Calculated properties

According to r2SCAN+rVV10, a single Au adatom on the Cu(110) surface (remark: this method missed its lab check on metal adatoms) has an energy change on adsorbing an isolated atom on the surface (negative if bound) of -4.029 eV. According to PBEsol, a single chromium adatom on a bare InAs(110) surface (remark: the same calculation in r2SCAN+rVV10 missed its lab check on metal adatoms; the adatom is metastable, as it's lower once it enters or rearranges the surface; it lies within the top layers, so is no ordinary adatom) has an energy change on adsorbing an isolated atom on the surface (negative if bound) of -2.582 eV. According to r2SCAN+rVV10, a single Ti adatom on monolayer MoSe2 (remark: this method missed its lab check on metal adatoms; the program warned about an electronic state) has an energy change on adsorbing an isolated atom on the surface (negative if bound) of -1.967 eV. According to r2SCAN+rVV10, a single Cu adatom on the Ag(110) surface (remark: this method missed its lab check on metal adatoms) has an energy change on adsorbing an isolated atom on the surface (negative if bound) of -3.366 eV. At the rev-vdW-DF2 level, one vanadium atom adsorbed on a graphene sheet (remark: the same calculation in r2SCAN+rVV10 missed its lab check on metal adatoms; a closer site of lower spin may have been missed) shows an energy change on adsorbing an isolated atom on the surface (negative if bound) of -1.321 eV. At the HSE06+D3(BJ)//r2SCAN+rVV10 level, a single Pt adatom on monolayer h-BN under 3% of biaxial tension (remark: the same calculation in r2SCAN+rVV10 missed its lab check on metal adatoms) shows an energy change on adsorbing an isolated atom on the surface (negative if bound) of -1.690 eV. According to RPBE, a single Al adatom on Ir(111) with both in-plane lattice constants reduced by 3% (remark: the same calculation in r2SCAN+rVV10 missed its lab check on metal adatoms) has an energy change on adsorbing an isolated atom on the surface (negative if bound) of -3.697 eV. According to PBEsol, an isolated Al adatom on monolayer WS2 under 3% biaxial tensile strain (remark: the same calculation in r2SCAN+rVV10 missed its lab check on metal adatoms) has an energy change on adsorbing an isolated atom on the surface (negative if bound) of -1.560 eV. At the RPBE level, a single Zr adatom on bare β-Mo2N(001) (remark: the same calculation in r2SCAN+rVV10 missed its lab check on metal adatoms) shows an energy change on adsorbing an isolated atom on the surface (negative if bound) of -4.856 eV. At the rev-vdW-DF2 level, a single Ge adatom on monolayer WSe2 (remark: not checked against measurements) shows an energy change on adsorbing an isolated atom on the surface (negative if bound) of -1.088 eV. At the RPBE level, a single Ti adatom on Ta(110) with both in-plane lattice constants reduced by 1.5% (remark: the same calculation in r2SCAN+rVV10 missed its lab check on metal adatoms; functionals disagree on its spin) shows an energy change on adsorbing an isolated atom on the surface (negative if bound) of -4.463 eV. According to r2SCAN+rVV10, a single Sb adatom on Si(100)-(2×1), with one H on each dimer atom (remark: not checked against measurements) has an energy change on adsorbing an isolated atom on the surface (negative if bound) of -2.140 eV. At the RPBE level, a single Bi adatom on Hf(0001) (remark: the same calculation in r2SCAN+rVV10 missed its lab check on metal adatoms; the slab's magnetism may be an artefact) shows an energy change on adsorbing an isolated atom on the surface (negative if bound) of -3.519 eV. According to rev-vdW-DF2, a single Pd adatom on bare GaAs(110) (remark: the same calculation in r2SCAN+rVV10 missed its lab check on metal adatoms; it lies within the top layers, so is no ordinary adatom) has an energy change on adsorbing an isolated atom on the surface (negative if bound) of -3.582 eV. According to rev-vdW-DF2, an individual V atom on an uncovered AlN(10-10) substrate (remark: the same calculation in r2SCAN+rVV10 missed its lab check on metal adatoms) has an energy change on adsorbing an isolated atom on the surface (negative if bound) of -3.387 eV. At the PBEsol level, a single Mg adatom on the Ru(10-10) surface (remark: the same calculation in r2SCAN+rVV10 missed its lab check on metal adatoms) shows an energy change on adsorbing an isolated atom on the surface (negative if bound) of -2.875 eV.